Calculated properties

According to PBE, Ni2KP2 [I4/mmm] has a volumetric mass density of 3.82 g/cm^3, an E_hull (compound itself excluded from the hull) of -25 meV/atom, an E_coh of 3.98 eV per atom and a N(E_F) of 0.51 per eV per atom.
According to r2SCAN+rVV10, Tl2TeCl6 [Fm-3m] has a volumetric mass density of 4.97 g/cm^3, an E_hull (compound itself excluded from the hull) of -45 meV/atom and an E_coh of 2.71 eV per atom.
According to r2SCAN, Al8La5 [I-4m2] has a volumetric mass density of 4.31 g/cm^3, an E_coh of 4.20 eV per atom and a N(E_F) of 0.62 per eV per atom.
According to r2SCAN+rVV10, CsTl3Cl4 [P4/mmm] has a volumetric mass density of 6.38 g/cm^3, an E_hull (compound itself excluded from the hull) of 11 meV/atom and an E_coh of 3.12 eV per atom.
According to r2SCAN, Re5V3B4 [P1] has a volumetric mass density of 14.10 g/cm^3, an E_hull (compound itself excluded from the hull) of 25 meV/atom, an E_coh of 6.88 eV per atom and a N(E_F) of 0.55 per eV per atom.
According to r2SCAN, Bi2Cd2Mg [P-3m1] has a volumetric mass density of 7.75 g/cm^3, an E_hull (compound itself excluded from the hull) of 33 meV/atom, an E_coh of 1.76 eV per atom and a N(E_F) of 0.20 per eV per atom.
At the r2SCAN level, KIr2In9 [P6/mmm] shows a volumetric mass density of 8.14 g/cm^3, an E_hull (compound itself excluded from the hull) of -50 meV/atom, an E_coh of 3.37 eV per atom and a N(E_F) of 0.14 per eV per atom.
According to r2SCAN+rVV10, AgPbF6 [P-1] has a volumetric mass density of 6.09 g/cm^3, an E_hull (compound itself excluded from the hull) of 17 meV/atom and an E_coh of 3.25 eV per atom.
According to r2SCAN, MnRbP [P4/nmm] has a volumetric mass density of 3.82 g/cm^3 and an E_coh of 3.11 eV per atom.
At the PBE level, Sr3CrO5 [I4/mcm] shows a volumetric mass density of 4.80 g/cm^3, an E_hull (compound itself excluded from the hull) of 22 meV/atom and an E_coh of 5.27 eV per atom.
According to r2SCAN+U, GeVF6 [R-3] has a volumetric mass density of 4.03 g/cm^3 and an E_hull (compound itself excluded from the hull) of -8 meV/atom.
According to r2SCAN, V3Co3O8 [R-3m] has a volumetric mass density of 5.35 g/cm^3, an E_hull (compound itself excluded from the hull) of 7 meV/atom and an E_coh of 5.67 eV per atom.
According to PBE, Li7Pb2 [P-3m1] has a volumetric mass density of 4.57 g/cm^3, an E_hull (compound itself excluded from the hull) of -10 meV/atom, an E_coh of 2.23 eV per atom and a N(E_F) of 0.232 per eV per atom. As measured, Li7Pb2 (P321) has a density of 4.6 g/cm³.
According to r2SCAN, Ba2Rh4As3P [P4mm] has a volumetric mass density of 7.45 g/cm^3, an E_hull (compound itself excluded from the hull) of 2 meV/atom, an E_coh of 4.76 eV per atom and a N(E_F) of 0.66 per eV per atom.
At the r2SCAN level, Mg13TlPb5 [Pmmm] shows a volumetric mass density of 5.28 g/cm^3, an E_hull (compound itself excluded from the hull) of 32 meV/atom, an E_coh of 2.14 eV per atom and a N(E_F) of 0.14 per eV per atom.
According to r2SCAN, Be3H4F2 [P1] has a volumetric mass density of 1.21 g/cm^3, an E_hull (compound itself excluded from the hull) of 58 meV/atom and an E_coh of 3.67 eV per atom.